Calculated properties

Compound & Space group & Functional & Result \\
\hline
Li$_2$NpSn$_3$Se$_6$ & C2/m & r²SCAN+rVV10 & volume 25.1 Å³/atom \\
C$_{20}$H$_{17}$N$_3$O$_3$ & P1 & r²SCAN+rVV10 & calculated band gap 3.16 eV \\
MnFe$_2$Sn$_3$ & Cmmm & r²SCAN & energy of formation 0.02 eV/atom \\
Sr$_2$Pd$_4$CuP$_3$ & P$\bar{4}$m2 & r²SCAN & mean Bader charge (Sr) 1.41 e; mean Bader charge (Pd) -0.34 e; mean Bader charge (Cu) 0.08 e; mean Bader charge (P) -0.51 e \\
FeNbO$_4$ & I$\bar{4}$m2 & r²SCAN+U shifted to the HSE06 gap & refractive index at 589 nm (across c) 2.37; refractive index at 589 nm (along c) 2.34 \\
ScNi$_4$Si & Cmmm & r²SCAN & mean Bader basin volume (Sc) 10.6 Å³; mean Bader basin volume (Ni) 12.9 Å³; mean Bader basin volume (Si) 12.8 Å³ \\
Co3RuGa4 & Pmmm & r²SCAN & electrons per atom (filled shells, Ga 4p) 2.3; band centre from the Fermi level (filled shells, Ga 4p) -4.49 eV \\
Ba$_2$CrNbO$_6$ & P6$_3$/mmc & r²SCAN+U & field gradient Vzz (Cr) -0.97 ×10²¹ V/m²; field gradient's asymmetry (Cr) 0.01; quadrupole coupling size (Cr) 3.50 MHz; highest NQR line (Cr) 1.75 MHz; field gradient Vzz (Nb) 1.52 ×10²¹ V/m²; field gradient's asymmetry (Nb) 0.01 \\
Mg$_6$Ag$_5$ & Immm & r²SCAN & electrons per atom (filled shells, Ag 4d) 9.9; band centre from the Fermi level (filled shells, Ag 4d) -5.38 eV \\
Cr$_2$B & C2/m & r²SCAN & elastic constant (C46) -23.5 GPa \\
Y$_3$Pd$_8$Cu & R3m & r²SCAN & permittivity at 633 nm (ε1) 1.1; permittivity at 633 nm (ε2) 22 \\
Ni$_9$S$_8$ & Fm$\bar{3}$m & r²SCAN & volume 14.7 Å³/atom \\
V$_5$W$_6$Mo & Immm & r²SCAN & mean Bader charge (V) 0.76 e; mean Bader charge (W) -0.61 e; mean Bader charge (Mo) -0.09 e \\
La$_3$CoGa & C2/m & r²SCAN & mean Bader basin volume (La) 27.4 Å³; mean Bader basin volume (Co) 22.4 Å³; mean Bader basin volume (Ga) 30.5 Å³ \\
Co(NH$_3$)$_2$Cl$_2$ & C2/m & r²SCAN+U+rVV10 & elastic constant (C44) 11.7 GPa; elastic constant (C55) 7.2 GPa; elastic constant (C66) 13.0 GPa; elastic constant (C15) 0.1 GPa; elastic constant (C25) 1.7 GPa; elastic constant (C35) -0.3 GPa \\
C$_{15}$H$_{15}$Cl$_2$N$_3$O$_4$ & P$\bar{1}$ & r²SCAN+rVV10 & electrons per atom (filled shells, N 2p) 3.6; band centre from the valence band top (filled shells, N 2p) -4.27 eV; electrons per atom (filled shells, Cl 3p) 5.1; band centre from the valence band top (filled shells, Cl 3p) -3.30 eV \\